According to r2SCAN, tetragonal TcNaRb2O4 (I-4) (remark: doubtful) has a static dielectric constant of 8.1.
At the PBEsol level, monoclinic VTiZrSi6 (Cm) shows a density of states within about 0.2 eV of the Fermi energy of 0.537 states/eV per atom, a Hill-averaged shear modulus GH of 97.59 GPa, a VRH-averaged elastic modulus E of 240.5 GPa, a ν_VRH of 0.232, a longitudinal sound velocity vl (polycrystalline) of 7.757 km/s and a vt (polycrystal) of 4.580 km/s.
At the SevenNet-0 (machine-learned potential) level, rhombohedral Sn2Na5 (R-3m) shows a volume of 27.8 A^3/atom.
According to PBEsol, CsRbNa2Se2 (P4mm) has a mh* (harmonic average over directions) of 1.055 m_e, a Hill-averaged shear modulus GH of 10.16 GPa, a VRH-averaged elastic modulus E of 26.13 GPa, a c11 of 37.80 GPa and a c12 of 7.30 GPa.
At the HSE06 level, Pb2ZnS3 (C2/m) shows a volume of 24.1 A^3/atom.
At the HSE06 level, MnFeInGa (Pmmm) (-3% biaxial strain in the (010) plane) shows a volume of 15.9 A^3/atom.
At the PBEsol level, orthorhombic ordered Ba0.5Ca0.5IrGe3 (Amm2) (P = 12 GPa) shows a volume of 18.1 A^3/atom.
According to MACE-MPA-0 (machine-learned potential), orthorhombic AlCo3Mn2 (Cmmm) (+2.25% biaxial strain parallel to (100)) has a softest optical mode frequency at q = 0 (negative if unstable) of 132.6 1/cm.